DFT results

According to r2SCAN, an In(Mg) center in orthorhombic Mg2LaPt [Cmcm] (1/12 substitution) has a near-Fermi-level density of states (DOS, window half-width ≈ 0.4 eV) of 0.512 states/eV per atom. According to BEEF-vdW, a neutral Nb(Al) center (next to 8 Al, 3 Nb and 1 W) in orthorhombic TiNb2WAl12 [Cmm2] (supercell of 48 atoms) has a near-Fermi-level density of states (DOS, window half-width ≈ 0.4 eV) of 0.295 states/eV per atom. At the r²SCAN+D3(BJ)-ATM level, W3VS7Te [P3m1] shows a near-Fermi-level density of states (DOS, window half-width ≈ 0.4 eV) of 0.111 states/eV per atom, an electron spin polarization in an energy window around E_F of -50.09 % and a highest spin moment of any atom of 0.840 Bohr magnetons. According to r2SCAN, Au substituting for Pd (site 5 of 7) in Pd13Ag3 [Amm2] (1 in 26) has a near-Fermi-level density of states (DOS, window half-width ≈ 0.4 eV) of 1.293 states/eV per atom. At the BEEF-vdW level, hexagonal zirconium monoxide shows a near-Fermi-level density of states (DOS, window half-width ≈ 0.4 eV) of 0.084 states/eV per atom. At the rev-vdW-DF2 level, tetragonal SrAl12 [I4/mmm] shows a near-Fermi-level density of states (DOS, window half-width ≈ 0.4 eV) of 0.415 states/eV per atom. At the HSE06 level, tetragonal Ca2Au3InGa4 [P-4m2] shows a near-Fermi-level density of states (DOS, window half-width ≈ 0.4 eV) of 0.322 states/eV per atom. According to vdW-DF2, Nb2VCr [C2] has a near-Fermi-level density of states (DOS, window half-width ≈ 0.4 eV) of 1.250 states/eV per atom and an energy of mixing ΔE_mix (reference states: V3Cr and Nb3Cr, both in space group Immm) of 22.57 meV/atom. At the optB86b-vdW level, tetragonal Zr2Ti2GeSi [P4mm] shows a near-Fermi-level density of states (DOS, window half-width ≈ 0.4 eV) of 0.847 states/eV per atom. At the r2SCAN level, a neutral C(i) center in tetragonal Mg4IrCu [P4/mmm] (supercell of 24 atoms) shows a near-Fermi-level density of states (DOS, window half-width ≈ 0.4 eV) of 0.281 states/eV per atom. At the r2SCAN level, a neutral Ir vacancy in IrNi3Si2 [Pmc21] (24-atom cell) shows a near-Fermi-level density of states (DOS, window half-width ≈ 0.4 eV) of 0.301 states/eV per atom. At the HSE06 level, tetragonal AgGa2Se4 [P-42m] shows a near-Fermi-level density of states (DOS, window half-width ≈ 0.4 eV) of 0.375 states/eV per atom.